At the r2SCAN+rVV10 level, single Nb atom on free-standing monolayer 1H-MoS2 with one S of the top layer substituted by O (adsorption from the upper side, relaxed) shows a Nb Bader charge of 1.38 e, an atomic moment of niobium by Hirshfeld analysis of 1.50 μ_B, a M_tot of 3 μ_B, a shortest Nb–O distance d_min of 1.87 Å, a shortest Nb–S distance d_min of 2.46 Å and a shortest Nb–Mo distance d_min of 2.58 Å. At the r2SCAN+rVV10 level, one Nb atom on free-standing pristine monolayer 1H-MoSe2 (where it lands) shows a Nb Bader charge of 0.93 e, an atomic moment of niobium by Hirshfeld analysis of 2.80 μ_B, a M_tot of 5 μ_B, a shortest Nb–Se distance d_min of 2.50 Å and a shortest Nb–Mo distance d_min of 3.06 Å. At the r2SCAN on r2SCAN+rVV10 geometries level, a Nb atom (bonded to 5 Cl, and to 3 Rh of the surface) of intact adsorbed NbCl5 on clean Rh(111) surface (at a coverage of 1.01/nm²) (remark: at best metastable, as a reacted form is lower) shows a Bader charge on Nb in the ground state of 1.96 e, a Bader charge of Nb with the core hole (hole charge included) of 1.52 e and a number of electrons gained by the adsorbate on core-hole formation from Bader analysis, which overestimates the charge transfer of 1.24. At the r²SCAN level, Nb substituting for Ir at the (111) coherent twin boundary in iridium [Fm-3m] shows a Bader charge of Nb at the site nearest the fault plane of 1.62 e, a nearest-neighbor distance of Nb on the site nearest the fault plane of 2.712 Å, a Bader charge of Nb far from the fault of 1.63 e, a shortest bond length of Nb in the bulk-like region away from the fault of 2.713 Å and a relaxation volume at a bulk-like site far from the fault plane of 2.8 Å³. At the r²SCAN level, the gallium–niobium complex (Ga_Sn–Nb_Sn) in rutile tin dioxide (charge 0, atom: Nb with 6 O at 1.92 to 2.08 Å, part of the defect) shows a ground-state Bader charge of Nb of 2.88 e.